Compound & Space group & System & Theory & Remark & Result \\
\hline
Ge–Ge bond rupture on HF2⁻ attack in aqueous medium (germanium represented by the cluster Ge(GeH3)(OH)2–GeH3) & - & 2 further explicit waters, etchant at 1 mol/L, direct path with no adduct & ωB97M-V/SMD//B3LYP-D4 & this method missed its lab check; ωB97M-V's barriers for Ge and SiGe are far above those from measured etch rates & Gibbs energy barrier at 25 °C (largest rise from the reactants or any minimum reached first) 124.8 kJ/mol; log10 of the Eyring rate per bond in s⁻¹ (25 °C, 1 mol/L of etchant) -9.1; log10 of the second-order Eyring rate constant per bond in L mol⁻¹ s⁻¹ (25 °C, dilute limit) -9.1 \\
clean InSb (110) & - & neutral Si atom on Sb's site, 1.80 nm² cell & r2SCAN+rVV10 & - & mean length of the Si atom's bonds to the host (in the top atomic layer) 2.60 Å; mean length of the Si atom's bonds to the host (in the second atomic layer) 2.59 Å; mean length of the Si atom's bonds to the host (in the third atomic layer) 2.60 Å; mean length of the Si atom's bonds to the host (in the fourth atomic layer) 2.59 Å; mean length of the Si atom's bonds to the host (in the sixth atomic layer) 2.59 Å \\
bare C54-TiSi2(001) & - & N atom (bonded to 2 Si and 2 Ti of the surface) of reacted Co(CO)3(NO) (split into C3CoO3 (on Si and Ti), N (on Si and Ti) and O (on Si and Ti)), coverage 0.64 per nm² & r2SCAN ΔSCF on r2SCAN+rVV10 geometries & its lab check passed, but had no case like this; the thin slab distorts; the surface is metastable, as it has a lower form; other products may be lower & core-level N 1s binding energy (from the Fermi level, calibrated to one measured line) 396.82 eV \\
NH3 on Al/Cu-terminated η2-CuAl(001) (axis setting b < c < a) & - & - & RPBE//rev-vdW-DF2 & the same calculation in rev-vdW-DF2 missed its lab check & adsorption energy (negative if bound) -0.74 eV \\
non-crystalline In–Ga–Zn oxide with [In]:[Ga]:[Zn] = 2:1:1 & - & In atom (bonded to 7 O; 3.19 Å from the defect) at interstitial H (charge -1; as H on metal; nearest metals In at 1.8 Å, In at 2.1 Å, In at 2.8 Å, Ga at 3.1 Å and In at 3.2 Å) & r²SCAN & not checked against measurements; a learned potential made the glass; usually not the lowest form at this charge; without the cell's charged background, about 0.2 eV higher per unit of positive charge; with the core hole its sign may differ & initial-state In 1s binding-energy shift (relative to its element's mean in the defect-free film) 0.17 eV; initial-state In 1s binding-energy shift (relative to the same atom without the defect) 0.03 eV \\
p(2×2) asymmetric-dimer reconstruction of clean Ge(100) & - & surface Ge atom (bonded to 3 Ge, and to Cl of the adsorbate; 0.6 Å below the adsorbate-free surface's top heavy atom) beside intact adsorbed BCl3, coverage 0.78 per nm² & r2SCAN on r2SCAN+rVV10 geometries & partly dissociated, with a bond stretched by over 18%; at best metastable, as a reacted form is lower & Bader charge of Ge (ground state) 0.26 e; Bader charge of Ge (with the core hole, counting its charge) 0.03 e \\
aqueous cleavage of the Si-Sb bond of Si(OH)3-SbH2 (a cluster model of antimony-doped silicon) by HF & - & 3 further explicit waters, etchant at 1 mol/L, associative path & r2SCAN-D4/SMD//B3LYP-D4 & this method missed its lab check & Gibbs energy of the reactant complex relative to the separated reactants (25 °C) 14.9 kJ/mol; Gibbs energy of the first transition state relative to the separated reactants (Si-F forms and 2 H transfers, 25 °C) 46.5 kJ/mol; Gibbs energy of the first intermediate relative to the separated reactants (adduct, 25 °C) 31.2 kJ/mol; Gibbs energy of the second transition state relative to the separated reactants (Si-Sb breaks, 25 °C) 40.5 kJ/mol; Gibbs energy of the second intermediate relative to the separated reactants (with the bond broken and a new group on the center, 25 °C) 8.4 kJ/mol; Gibbs energy of the third transition state relative to the separated reactants (H transfer, 25 °C) 5.2 kJ/mol \\
cubic TiC & Fm-3m, no. 225 & Os_{Ti} & PBEsol on r2SCAN geometries & not checked against measurements & solution energy (against bulk Os and bulk Ti) 3.04 eV \\
orthorhombic Si2N2O & Cmc21, no. 36 & (Al_{Si} + Al_{Si}) complex, charge 0, spin 1, about C1 symmetry, nucleus: Si with 1 O at 1.61 Å and 3 N at 1.70 to 1.76 Å, 4.35 Å from the atom with the most spin & r2SCAN on HSE06 geometries & the isotropic part lacks core polarization & isotropic ²⁹Si hyperfine coupling a 11.5 MHz; axial ²⁹Si hyperfine coupling b (A∥ = a + 2b) -0.16 MHz \\
zircon (ZrSiO4) & - & (F_{O} + Y_{Zr}) complex, in its lowest form at each charge & HSE06 & not checked against measurements & change in formation energy at a hydrostatic volume change of -1.5% (charge 0) 174 meV; change in formation energy at a hydrostatic volume change of +1.5% (charge 0) -173 meV; change in formation energy at -2% biaxial strain in the (001) plane (charge 0) 285 meV; change in formation energy at +2% biaxial strain in the (001) plane (charge 0) -248 meV; change in formation energy at -1% strain under uniaxial stress along [100] in the most favourable orientation (charge 0) 50 meV; change in formation energy at +1% strain under uniaxial stress along [100] in the most favourable orientation (charge 0) -78 meV \\
single Fe atom adsorbed on Rh(110) & - & - & PBEsol & the same calculation in r2SCAN+rVV10 missed its lab check on metal adatoms & adsorption energy from the free atom (negative if bound) -5.437 eV \\
vitreous Al2SiO5 & - & reaction Al-O + NH3 → Al-NH2 + H-O of one molecule with one Al-O bond, at one 1.72 Å bond picked for a low transition state and for a low product, with the attacked Al bonded to 4 O, and the leaving O to 2 Al at an angle of 169° to the bond & transition-state theory on r2SCAN+rVV10 & not checked against measurements; a learned potential made the glass; other bonds change too; the search is unsure in glasses with a metal; includes the molecule's move from another atom, where it may react more easily; the attacked bond doesn't fully break; no tunnelling or back reaction & log10 of the rate constant in s⁻¹ (once the molecule is beside the bond, 400 °C) 2.7; log10 of the rate constant in s⁻¹ (once the molecule is beside the bond, 900 °C) 7.0 \\
substitutional Ta on Al sites at the Σ3 (111)[1-10] STGB in CsCl-structured RuAl & - & 1.62 solute atoms per nm² & r²SCAN & the solute's site lies off the boundary plane & shortest Ta-Ru distance 2.57 Å; shortest Ta-Al distance 3.03 Å; Bader charge of the Ta solute 1.38 e; expansion normal to the boundary, relative to the clean one 0.05 Å \\
ZrO2 (polar orthorhombic Pca2₁) doped with Eu on 12.5% of the cation sublattice and charge-balanced by vacancies on 3.12% of O sites & - & stress-free, one quasi-random Zr28Eu4O62 cell & HSE06 & not checked against measurements; a more distorted form of the stress-free polar phase is lower & Hill bulk modulus 198 GPa; Hill shear modulus 88 GPa \\
gaseous InMe(O2CH) & - & name: (formato)(methyl)indium & G0W0@ωB97X-D3(BJ)//ωB97X-D3(BJ) & not checked against measurements & binding energy of occupied level 13 (counted from the highest, with levels of like energy grouped) 24.2 eV; binding energy of occupied level 14 (counted from the highest, with levels of like energy grouped) 24.6 eV; binding energy of occupied level 15 (counted from the highest, with levels of like energy grouped) 24.7 eV; binding energy of occupied level 16 (counted from the highest, with levels of like energy grouped) 30.3 eV; binding energy of occupied level 17 (counted from the highest, with levels of like energy grouped) 33.3 eV \\
α-AlF3(01-12) at its fivefold-coordinated site & - & ligand transfer F* + BCl3 → Cl* + BFCl2, which hands Cl to a top Al atom (originally bonded to 5 F; already with 2 Cl in place of as many F), 1.92 nm² cell & rev-vdW-DF2//r2SCAN+rVV10 & not checked against measurements; other bonds change too; the ligand ends on another atom & reaction energy (from the separated reactants to the separated products) -0.32 eV \\
interstitial O near the interface of amorphous HfO2 on amorphous InGa3Zn2O8 & - & 0.7 Å into the amorphous HfO2 from interface 1, bonded to 1 O at charge +2, bonded to 2 Hf + 2 Zn at charge -2, Fermi level at the VBM of amorphous InGa3Zn2O8, against O2 molecules & r²SCAN & one site in one model; its depth differs with its charge; not checked against measurements & formation energy (charge +1) 0.06 eV \\
amorphous HfO2 with 6.7 OH per nm² & - & C atom (bonded to 2 H, and to O and 2 Hf of the surface) of intact adsorbed CH2, coverage 0.84 per nm² & HSE06 ΔSCF on r2SCAN+rVV10 geometries & not checked against measurements; one small patch, and a learned potential made the glass; at best metastable, as a reacted form is lower; a bond of the surface opens & core-level C 1s binding-energy shift (relative to C bonded to 4 H in gaseous CH4) -1.86 eV \\
interstitial hydrogen in amorphous indium tin oxide (In:Sn = 5:1) & - & 155-atom sample no. 4 & HSE06 & a learned potential made the glass; the activation energy is too high, to judge by measurements on In-Ga-Zn oxides & long-range migration barrier from the deepest site (charge +1) 1.52 eV \\
loss of H⁺ and H2O from [Hg(C3H3O4)(H2O)4]⁺ to give [Hg(C3H3O4)(OH)(H2O)2] in water & - & ligand, in any protonation state: malonate & ωB97M-V/SMD//B3LYP-D4 with 12 explicit outer waters plus a DLPNO-CCSD(T) correction found without them & the same calculation in ωB97M-V/SMD missed its lab check; the method's mean absolute error on like measurements is 1.9 log units & pKa at 25 °C 1.6 \\
Sb-site-doped InSb (F-43m) with 4.5×10²⁰ N atoms per cm³ (3.12% of that sublattice) & - & periodic array of neutral dopants, at the undoped r2SCAN+rVV10 lattice, no spin-orbit coupling & TASK on r2SCAN geometries & not checked against measurements; the doped cell's gap is inverted; the doped cell is a semimetal & shift of the valence band edge on doping (aligned at the host's cores) -0.042 eV; spectral weight kept by the valence band edge 93 %; share of the valence band edge on N 1.0 %; shift of the conduction band edge on doping (aligned at the host's cores) -0.582 eV; spectral weight kept by the conduction band edge 64 %; share of the conduction band edge on N 4.0 % \\
interstitial O defect in the near-interface region of an amorphous HfO2/monolayer MoS2 stack & - & 0.1 Å into the monolayer MoS2 from interface 2, bonded to 3 Hf at charge +2, bonded to 3 Hf at charge -2 & HSE06+D3(BJ) & one site in one model; a metastable level; the defect moves or rebonds away from this site; its depth differs with its charge; this method missed its lab check; includes rebonding & mass-weighted displacement ΔQ between the charge states (-1/-2) 23.1 amu^½ Å \\
formation of C* and O* from CO* on Ir(211) already covered by 9.1 CO per nm² & - & 1.09 nm² cell & rev-vdW-DF2 & not checked against measurements & reaction energy (each species adsorbed separately) 1.63 eV \\
surface reaction AlH2* + CuI* → AlH2I* + Cu* on an Al/Cu-terminated θ-CuAl2(101) slab & - & - & RPBE//rev-vdW-DF2 & - & activation barrier from the separately adsorbed reactants 0.19 eV \\
hexagonal NbN & P-6m2, no. 187 & gallium diffusion by exchange with a vacancy, on Nb's site, paired with a vacancy of Nb & RPBE on r2SCAN geometries & the same calculation in r2SCAN missed its lab check & activation energy of diffusion at a fixed vacancy concentration 2.10 eV \\
α-cristobalite SiO2(101) with 2.4 OSiMe3 and 2.4 OH per nm² & - & C atom (in a molecule with no bond to the surface; bonded to 2 H, C and Zn; one of 2 alike) of intact adsorbed ZnEt2, coverage 0.61 per nm² & HSE06 ΔSCF on r2SCAN+rVV10 geometries & its lab check passed, but had no case like this; one of several forms of this termination & core-level C 1s binding energy (from the vacuum level of the adsorbate-free surface, calibrated to one measured line) 288.21 eV \\
Mg/Ta co-substituted Pca2₁ Hf0.5Zr0.5O2 (Mg on 6.25% of cation sites, Ta on 12.5% of cation sites) & - & stress-free, one quasi-random Hf13Zr13Ta4Mg2O64 cell, single domain, axis 1 the long one and 3 along the polarization as counted from fluorite & r2SCAN+rVV10 & not checked against measurements & elastic constant C44 88 GPa; elastic constant C55 86 GPa; elastic constant C66 125 GPa \\
Si(001)–SiO2 interface subjected to a biaxial compression of 1.5% & - & Si atom (bonded to 4 Si at 2.33 to 2.34 Å; 2.6 Å from the defect's centre; 8.9 Å into the Si from the other interface) at interstitial H (charge -1; 9.0 Å into the Si from the interface) in a stack & r2SCAN ΔSCF on HSE06 geometries & atoms' shifts narrowly missed their lab check; one small model of the interface; the frozen core made Si's shifts 12% too large in test molecules & core-level Si 2p binding-energy shift (relative to the mean line inside the Si without the defect) -0.56 eV \\
Hf0.75Zr0.25O2 in the tetragonal P42/nmc structure with Ba replacing 6.25% of the cations, charge-balanced by vacancies on 3.12% of the O sites & - & stress-free, one quasi-random Hf23Zr7Ba2O62 cell & r2SCAN+rVV10 & the tetragonal cell is distorted, and is tetragonal only on average & mean Bader charge of Ba 1.54 e; mean Bader charge of Hf 2.73 e; mean Bader charge of Zr 2.68 e; mean Bader charge of O -1.36 e \\
dissociation of adsorbed CH2C(O)CHCHCHCH into adsorbed CH2C(O)CHCHCHC and H on Pt(111) & - & - & rev-vdW-DF2 & this method missed its lab check & activation barrier from the adsorbed reactant 0.82 eV \\
interstitial hydrogen in amorphous tin zinc oxide (Sn:Zn = 1:1) & - & charge -1, with H bonded to Sn at 1.78 Å, and 2.58 Å from the nearest O & r²SCAN & a learned potential made the glass; this method's wavenumbers just missed their lab check & highest harmonic wavenumber of H 1676 cm-1; Bader charge of H -0.43 e \\
amorphous In-Zn oxide (In:Zn = 2:1) & - & In atom (bonded to 5 O; 3.64 Å from the defect) at interstitial H (charge -1; as a hydroxyl; nearest metals In at 2.4 Å, In at 2.5 Å, Zn at 2.6 Å, In at 2.7 Å and In at 2.8 Å) & r²SCAN & such values missed their lab check, which had only other elements; a learned potential made the glass; it may ionize in a larger cell; metals trap two of the electrons, and in HSE06 such forms are almost never as stable as charge +1; includes a lasting rearrangement of the glass; the sign means little, as η is near 1 & quadrupole coupling C_Q of ¹¹⁵In 111 MHz; field-gradient asymmetry η 0.99 \\